r2SCAN on HSE06 geometries predicts that the germanium-vacancy pair (GeAl–VAl) in w-aluminum nitride (charge -1, spin 1/2, about Cs symmetry, nucleus: N with 3 Al at 1.79 to 1.80 Å, 3.4 Å from the atom with the most spin, mean of 2 alike) (remark: in a test radical the isotropic part was over 25% off the all-electron value) has an isotropic ¹⁴N hyperfine coupling a of 6.14 MHz and an axial ¹⁴N hyperfine coupling b (A∥ = a + 2b) of 3.19 MHz.